DFT results

KNaH2, (110) film, about 10 Å thick ({100} on the underlying cubic axes)
functional: HSE06@PBE
calculated smallest direct gap: 3.964 eV

HfZrS4(010) surface in P2_1/m, no. 11, 3.8 Å film
functional: PBEsol
average nearest-neighbour interatomic distance: 2.401 angstrom
vertical distance between the film's topmost and bottommost nuclei: 3.443 angstrom
minimum interatomic distance: 2.339 angstrom

nickeline (nickel arsenide) in P6_3/mmc, no. 194
functional: PBE
unit-cell parameter a: 3.649 angstrom
c lattice constant: 5.047 angstrom
theoretical density: 7.626 g/cm³
average nearest-neighbour interatomic distance: 2.455 angstrom
minimum interatomic distance: 2.455 angstrom
measured: a = 3.61, c = 5.03 Å (NiAs type), density 7.8 g/cm³ (niccolite, specific gravity)

Hf3ZrSe8 in C2/m, no. 12, sheet, 1 layer
functional: PBE+D3(BJ)
calculated smallest direct gap: 0.462 eV

lithium niobite in P6_3/mmc, no. 194
functional: PBE
calculated smallest direct gap: 1.635 eV

β-Ge3N4 in P63/m, (0001) surface, 6.1 Å film
functional: PBE0@PBE
VBM depth below vacuum: 7.4 eV

NaLiPNbS6 in R3, no. 146
functional: PBE
theoretical density: 2.353 g/cm³
average nearest-neighbour interatomic distance: 2.210 angstrom
unit-cell parameter a: 6.423 angstrom
c lattice constant: 20.51 angstrom
average distance d_avg from Li to the 3 nearest atoms: 2.441 angstrom
average distance d_avg from Na to the 3 nearest atoms: 2.762 angstrom

MgCd4ZnSe6 in Pm, no. 6
functional: MACE-MPA-0 (machine-learned potential)
B_0: 42 GPa